Q: What does r²SCAN give for GaAlAs2 (P-4m2) with Si on 6.25% of the As sites (1.4×10²¹ cm⁻³) (ordered alloy, periodic array of neutral dopants, at the undoped r2SCAN lattice, no spin-orbit coupling) (remark: the same calculation in HSE06 missed its lab check)?
A: The absorption-edge blueshift of the pristine host in the rigid-band approximation (RBA) at equivalent hole doping is 0.392 eV, the m<sub>opt</sub> (pristine host, rigid-band model, equal hole density) is 0.510 m_e and the bare plasma energy for the same number of holes in the rigid bands of the undoped host is 1.92 eV.

Task: estimate the LAK on r2SCAN geometries result for P42/mnm SnO<sub>2</sub> containing 5.7×10²⁰ I atoms/cm³ in place of 1.04% of the O atoms (supercell with periodic neutral dopants, lattice constants from r2SCAN for the undoped host, m site, no spin-orbit) (remark: the same calculation in HSE06 missed its lab check; another form is close in energy, and other methods may prefer it).
Answer: shift of the absorption onset to higher energy on filling the rigid bands of the undoped host with as many electrons 0.990 eV, optical mass m<sub>opt</sub> of the unperturbed host bands filled to the same electron concentration 0.350 m_e and unscreened free-carrier plasma energy from rigid filling of the undoped host's conduction bands to the same electron concentration 1.50 eV

Task: estimate the r²SCAN result for ZnO (space group P6_3mc) doped with 5.9×10²⁰ cm⁻³ of Mo replacing 1.39% of the Zn atoms (periodic doping, neutral charge state, lattice vectors held at pristine r2SCAN values, 3m symmetry at the dopant, SOC off) (remark: the same calculation in HSE06 missed its lab check).
Answer: shift of the absorption onset to higher energy on filling the rigid bands of the undoped host with as many electrons 1.353 eV, optical mass m<sub>opt</sub> of the unperturbed host bands filled to the same electron concentration 0.470 m_e and unscreened free-carrier plasma energy from rigid filling of the undoped host's conduction bands to the same electron concentration 1.86 eV

Task: estimate the r²SCAN result for ZnO (P63mc) with As on 6.25% of the Zn sites (2.6×10²¹ cm⁻³) (periodic array of neutral dopants, at the undoped r2SCAN lattice, site symmetry m, no spin-orbit coupling) (remark: the same calculation in HSE06 missed its lab check).
Answer: shift of the absorption onset to higher energy on filling the rigid bands of the undoped host with as many electrons 1.998 eV, optical mass m<sub>opt</sub> of the unperturbed host bands filled to the same electron concentration 0.584 m_e and unscreened free-carrier plasma energy from rigid filling of the undoped host's conduction bands to the same electron concentration 2.50 eV

Task: estimate the LAK on r2SCAN geometries result for P-4m2 GaAlAs<sub>2</sub> with 6.8×10²⁰ Be atoms/cm³ occupying 6.25% of the Ga positions (non-SOC calculation, ordered alloy host at its undoped r2SCAN lattice constants, periodic neutral impurity array) (remark: the same calculation in HSE06 missed its lab check).
Answer: energy upshift ΔE of the fundamental absorption edge 0.226 eV, hole optical mass 0.503 m_e and plasma energy E<sub>p</sub> without background dielectric screening 1.37 eV

Q: What does LAK on r2SCAN geometries give for Zn<sub>2</sub>SnO<sub>4</sub> (P<sub>4122</sub>) with 3.12% of the Zn atoms replaced by In (7.7×10²⁰ cm⁻³) (neutral dopant in a periodic supercell, site coordinated by 6 O, undoped r2SCAN lattice parameters, site symmetry 2, without SOC) (remark: the same calculation in HSE06 missed its lab check; another form is close in energy, and other methods may prefer it)?
A: The shift of the absorption onset to higher energy on filling the rigid bands of the undoped host with as many electrons is 0.942 eV, the optical mass m<sub>opt</sub> of the unperturbed host bands filled to the same electron concentration is 0.400 m_e and the unscreened free-carrier plasma energy from rigid filling of the undoped host's conduction bands to the same electron concentration is 1.63 eV.

Q: What does LAK on r2SCAN geometries give for CdTe (F-43m) with Na replacing 6.25% of the Cd atoms (9.0×10²⁰ cm⁻³) (regular array of uncharged dopant atoms, r2SCAN+rVV10-optimized cell of the undoped host, spin-orbit effects omitted) (remark: the same calculation in HSE06 missed its lab check)?
A: The absorption-edge blueshift of the pristine host in the rigid-band approximation (RBA) at equivalent hole doping is 0.373 eV, the m<sub>opt</sub> (pristine host, rigid-band model, equal hole density) is 0.643 m_e and the bare plasma energy for the same number of holes in the rigid bands of the undoped host is 1.39 eV.